Within DFT-PBE, M-type LuTaO4 (C2/c) is found to have a ΔHf of -3.3 eV atom⁻¹.
HfTiCN (Pm) ((2+2) SL) was studied in DFT (LDA) (remark: doubtful: it includes the strain energy of another functional's geometry), where its ΔHf equals -1.5 eV atom⁻¹.
Within DFT-PBEsol, YNiIr (Pma2) ((2+2) SL) is found to have a ΔHf of -0.7 eV atom⁻¹.
Within MACE-MPA-0 (machine-learned potential), TaAgS₂ (P6₃mc) is found to have a ΔHf of -0.7 eV atom⁻¹.
Within PET-OMat-S (machine-learned potential), Ti₂FeNiSn₂ (P-4m2) ((2+2) SL) is found to have a ΔHf of -0.3 eV atom⁻¹.
Within PET-OMAD-S (machine-learned potential), Hg4TeSSe2 (P3m1) (1 + 1 superlattice) is found to have a ΔHf of -0.2 eV atom⁻¹.
Within PBE+D3(BJ), a sheet of AsSbSe₂Te is found to have a ΔHf of 0.0 eV atom⁻¹.
Within PET-OMat-S (machine-learned potential), Mn6AgZnC2 (P4/mmm) is found to have a ΔHf of 0.0 eV atom⁻¹.